Calculated properties

formula  space group  case  method  nearest H–Mo separation [Å]
Mo  No. 229  Al_Mo + H_i defect complex, 108-site supercell, 1.81 Å apart, sharing 2 host neighbours, H beside 3 Mo  DFT-r2SCAN  1.84